r2SCAN gives PdAuSb4 in P21/c (remark: metallic, and in good metals electrons carry most of the heat) a B/G ratio of 2.29, a longitudinal wave velocity of 3.92 km/s, a sound velocity vT (shear mode) of 2.06 km/s, a Debye velocity of 2.30 km/s, a T_Debye of 237 K and a minimum lattice thermal conductivity κ_min of 0.53 W m⁻¹ K⁻¹.

r2SCAN gives TlAc2InO6 in P21/c a V/N of 15.3 Å³ per atom.

r2SCAN gives RbCuCrTeSeS in P21/m a calculated band gap Eg of 0.00 eV.

r2SCAN predicts that Sc3MgPd2 in P4/mmm has an unscreened free-electron (Drude) plasma energy of 4.60 eV, an unscreened plasma energy (minimum over polarisation directions) of 3.44 eV, an energy of the lowest plasmon mode of 11.39 eV, a −ε1/ε2 at 633 nm of 0.51, a solar absorptance of an opaque sample of 40 % and a daylight transmittance of a 10 nm film of 45 %.